Simulation summary

According to r2SCAN+rVV10, NaVBr₃ [#155] has a cell volume per atom of 26.1 Å³/atom.

At the DFT-HSE06 level, La₂PtP₂ [#194] shows a computed E_gap of 0.00 eV.

According to DFT-PBE, KCu₂TaSe₄ [#40] has a computed E_gap of 1.68 eV.

At the r2SCAN+U, with Gd³⁺ and U = 5 eV level, Gd₂SnS₅ [#55] (U: 5, valence: 3) shows an energy position of the topmost occupied 4f state from r²SCAN+U of -7.6 eV and a lowest empty 4f level in r2SCAN+U of 4.2 eV.